DFT results

HSE06 on r2SCAN geometries gives an O atom (bonded to 1 In, 1 Ga and 1 Zn; 2.67 Å from the defect) at an O vacancy holding one H (charge +1; as H on metal; the missing O was bonded to 3 In and 1 Zn; nearest metals In at 2.1 Å, In at 2.3 Å, In at 2.4 Å, Zn at 2.4 Å and Zn at 3.0 Å) in InGaZnO<sub>4</sub> with an amorphous structure (remark: such values missed their lab check; a learned potential made the glass) a NQCC C_Q for ¹⁷O of 3.34 MHz.

RPBE ΔSCF on r2SCAN+rVV10 geometries predicts that a W atom (bonded to 6 F, and to O of the surface) of intact adsorbed WF6 on O(2×1)/Mo(110) with threefold-hollow adsorption at θ_O = 0.5 (coverage = 0.89/nm2) (remark: not checked against measurements; less sure for a transition metal in a compound) has a shift in W 4f7/2 core ionisation energy (binding energy plus adsorbate-free surface work function) relative to tungsten attached to 6 F in WF<sub>6</sub> gas of -5.44 eV.

DD-r2SCAN predicts that Re on Zr's site in monoclinic ZrO2 [P21/c] (net spin 2 μB at charge -1 and 1 μB at charge -2, in a metastable form at charge -2) (remark: one charge is never the lowest (negative U); a lower electronic state was found; the carrier changes its orbital on the way; such barriers missed their lab check, and real ones can be far lower) has a classical electron trapping barrier from configuration-coordinate potential energy curves, defect charge -1 before capture of 0.07 eV.

DFT-HSE06 gives a defect pair of a nitrogen vacancy defect and a cadmium substitutional on gallium in wurtzite GaN [P6<sub>3</sub>mc, No. 186] (total spin moment of 1 μB in the +1 charge state and 0 μB in the 0 charge state) (remark: one charge is never the lowest (negative U)) a charge-state transition level (+/0) referenced to the VBM of 0.60 eV and a charge-state transition level (+/0) under the CBM of 2.62 eV.

RPBE gives an adsorbed Cu monomer on a pseudomorphic Al double layer on Ru(0001) (remark: not checked against measurements; the adatom is metastable, as it's lower once it enters or rearranges the surface; the added element's arrangement is assumed) a surface migration energy by the hopping mechanism, easiest direction of 0.022 eV and an exchange diffusion barrier with a surface atom of 0.000 eV.

r2SCAN+rVV10 predicts that one H2O molecule in amorphous-phase HfAl<sub>2</sub>O<sub>5</sub> (lowest-energy site in one cell, centered 2.27 Å from the nearest atom of the pristine glass, shortest contact H–O 1.44 Å) (remark: not checked against measurements; a learned potential made the glass; for the intact gas, which may also react with the glass) has an E(host + dissolved gas) − E(host) − E(free gas) of -0.48 eV and a ZPE correction to E<sub>sol</sub> of 0.12 eV.

rev-vdW-DF2 predicts that Al/Rh-terminated RhAl(110) with one Al atom 4.3 Å below the surface replaced by Pt has a Pt z-coordinate relative to the top atoms of the clean slab (positive towards vacuum) of -4.29 Å, a deviation of the platinum atom from the regular lattice position of 0.02 Å, a minimum Pt–Rh interatomic distance of 2.64 Å, a minimum Pt–Al interatomic distance of 2.94 Å, a net Bader charge of Pt of -0.65 e and a maximum host-atom displacement of 0.12 Å.

rev-vdW-DF2 predicts that Ta(CH3O)3 adsorbed on N-terminated ε-TaN(10-11) has a minimum adsorbate–surface Ta–N distance of 2.08 Å, a d<sub>min</sub>(Ta_ads-Ta_surf) of 2.72 Å, a minimum adsorbate–surface O–Ta distance of 2.15 Å, a longest Ta-O bond length in the adsorbate of 2.09 Å and a longest C-O bond length in the adsorbate of 1.45 Å.

DLPNO-CCSD(T)/CBS//B3LYP-D4 plus ωB97M-V/SMD solvation predicts that Si nitride Si-N bond cleavage by HF<sub>2</sub>⁻ (Si(NH<sub>2</sub>)F<sub>2</sub>-NH<sub>2</sub> cluster, aqueous phase) (3 added explicit waters, c(etchant) = 1 mol/L, along the associative path) (remark: this method missed its lab check) has a G(reactant complex) − G(separated reactants) at 25 °C of 28.2 kJ mol⁻¹, a Gibbs energy of activation Δ‡G for TS1 measured from the isolated reactants (formation of the Si-F bond, 25 °C) of 42.6 kJ mol⁻¹, a ΔG(INT1, adduct) at 25 °C relative to separated reactants of -2.5 kJ mol⁻¹, a ΔG(TS2, 2 H transfers) vs. separated reactants at 25 °C of 7.9 kJ mol⁻¹, a Gibbs free energy of the second intermediate (adduct) relative to the separated reactants at 25 °C of -40.4 kJ mol⁻¹ and a relative Gibbs energy of the third transition state (Si-F bond formation, 25 °C, separated reactants = 0) of -8.3 kJ mol⁻¹.

r2SCAN+rVV10 predicts that the etch step (*Si)3Si• + CF3I(g) → (*Si)3SiI + CF3(g) (the dangling bond taking I from CF3I) on (111) surface of silicon with every outermost atom terminated by a single hydrogen atom (1.15 nm² slab model) has a r(Si–I) (newly formed bond, product) of 2.48 Å.

B2GP-PLYP-D3(BJ)//ωB97X-D3(BJ) predicts that the gas-phase dissociative electron attachment e⁻ + tBuCOOH → (CH3)3CCO2⁻ + H (parent molecule: pivalic acid) (remark: not checked against measurements) has a 0 K thermochemical threshold energy of 1.24 eV.

HSE06 on r2SCAN geometries gives a Ga atom (bonded to 4 O at 1.83 to 1.92 Å) in amorphous oxide with a metal composition of In:Ga:Zn = 2:1:2 (non-defective cell, melt-quench realization 4) (remark: such values missed their lab check; a learned potential made the glass) a ⁷¹Ga C_Q of 13.0 MHz.

LC-ωPBE-D3(BJ)/SMD//B3LYP-D4 predicts that the aqueous cleavage of the Si-O bond of Si(CH3)(OH)2-OSiH3 (a cluster model of a low-k organosilicate) by NH2OH (by its O) (3 further explicit waters, etchant at 1 mol/L, associative path) (remark: this method missed its lab check) has a G(reactant complex) − G(separated reactants) at 25 °C of 19.5 kJ mol⁻¹, a Gibbs energy of activation Δ‡G for TS1 measured from the isolated reactants (formation of the Si-O bond, 25 °C) of 53.8 kJ mol⁻¹, a free energy of the adduct intermediate relative to the isolated reactants at 25 °C of 51.7 kJ mol⁻¹, a Gibbs energy at 25 °C of the second transition state, where the silicon–oxygen bond breaks, referenced to infinitely separated reactants of 100.3 kJ mol⁻¹ and a Gibbs energy ΔG of the post-reactive complex relative to the reactants at infinite separation (25 °C) of 42.4 kJ mol⁻¹.

ωB97X-D3(BJ) predicts that gaseous HfCl3(NiPr2)⁻ (doublet, anion of: trichloro(diisopropylamido)hafnium) has a widest angle at hafnium between Hf–Cl and Hf–N bonds of 133 deg.

ωB97M-V//ωB97X-D3(BJ) predicts that the gas-phase dissociation Ti(OEt)⁻ → Ti + OEt⁻ (remark: not checked against measurements; a ground state's spin is unsure) has a dissociation energy at 0 K of 3.01 eV.

B2GP-PLYP-D3(BJ)//ωB97X-D3(BJ) predicts that the gas-phase ion-pair formation e⁻ + Mn(OAc) → Mn⁺ + OAc⁻ + e⁻ (remark: not checked against measurements) has a 0 K thermochemical threshold energy of 7.83 eV.

r2SCAN ΔSCF predicts that a gallium substitutional on silicon in beta-Si<sub>3</sub>N<sub>4</sub> (charge -1, atom: Si with 4 N at 1.68 to 1.75 Å, 2.9 Å from the defect) (remark: such values missed their lab check; the frozen core may make Si's shifts 10 to 20% too large) has a Si 2p BE shift vs. pristine crystal of -0.76 eV, an initial-state Si 2p binding-energy shift with respect to the pristine crystal of -0.77 eV and a ΔE<sub>B</sub>(Si 2p) due to final-state effects (vs. the pristine host) of 0.01 eV.

HISS predicts that an antimony substitutional on aluminum in corundum (Al<sub>2</sub>O<sub>3</sub>) (total spin moment of 0 μB in the +2 charge state and 1 μB in the +1 charge state) (remark: one charge is never the lowest (negative U); such values missed their lab check) has an E<sub>em</sub>^vert (e⁻ capture, initial q = +2) of 2.05 eV, a vertical photoionisation energy for electron release from charge state +1 of 6.27 eV, a classical (Franck-Condon) emission energy for radiative hole capture at charge +1 of 3.17 eV and a vertical optical ionization energy, hole to the valence band, initial charge state +2 of 7.40 eV.

DFT-PBEsol predicts that AlN (wurtzite), Ga content 50% of cation sites (fully relaxed, one Al<sub>24</sub>Ga<sub>24</sub>N<sub>48</sub> SQS, lowest unconstrained polarization switching pathway found for 48 f.u.) (remark: not checked against measurements) has a polarization switching barrier of 102.5 meV per formula unit.

HSE06 on r2SCAN geometries gives an O atom (bonded to 2 Ga and 2 Zn; 3.04 Å from the defect) at an O vacancy holding one H (charge -1; as H on metal; the missing O was bonded to 1 In, 1 Ga and 2 Zn; nearest metals Ga at 1.5 Å, Zn at 1.9 Å, Zn at 2.6 Å, In at 2.7 Å and Ga at 3.6 Å) in amorphous oxide with a metal composition of In:Ga:Zn = 1:3:2 (remark: such values missed their lab check; a learned potential made the glass; it may ionize in a larger cell; metals trap two of the electrons, and in HSE06 such forms are almost never as stable as charge +1) a NQCC C_Q for ¹⁷O of -2.07 MHz.

DFT (LDA) gives wurtzite Al0.67Sc0.33N with Gd on 4.17% of the cation sites (stress-free, one quasi-random Al30Sc16Gd2N48 cell, single domain) (remark: not checked against measurements) a stress-form piezoelectric constant (e33) of 2.93 C m⁻², a stress-form piezoelectric constant (e31) of -0.82 C m⁻², a stress-form piezoelectric constant (e15) of -0.27 C m⁻² and a thin-film piezoelectric stress constant e31,f (clamped) of -3.10 C m⁻².

ωB97M-V/C-PCM//B3LYP-D4 gives the aqueous cleavage of the Si-O bond of Si(CH3)2(CH2OC(O)(C(CH3)(=CH2)))-OCH2CH3 by OH⁻ (3 added explicit waters, c(etchant) = 1 mol/L, along the associative path) (remark: this method missed its lab check) a maximum Gibbs energy rise from the reactants or any minimum to a later transition state at 25 °C of 59.1 kJ mol⁻¹ and a common logarithm of the transition-state theory (TST) rate per bond per second in 1 molar etchant at 25 °C of 2.4.

rev-vdW-DF2//r2SCAN+rVV10 predicts that the reaction Ga* + 3 F* + Al(CH3)3(g) → GaF2(CH3)(g) + AlF(CH3)2(g) at the added Ga atom (originally bonded to 6 F) on GaF<sub>3</sub>(01-12) carrying one additional GaF<sub>3</sub> formula unit (A = 2.01 nm² per surface cell) (remark: r2SCAN+rVV10 missed its lab check on which materials etch) has an overall reaction energy per atom removed of 0.52 eV.

rev-vdW-DF2//r2SCAN+rVV10 predicts that trimethoxy(propyl)silane adsorbed on bare W(110) (1.13 nm² cell) (remark: this method missed its lab check on desorption; the adsorbed molecule has a nearly broken bond) has a molecular E<sub>ads</sub>, negative for exothermic adsorption of -2.03 eV.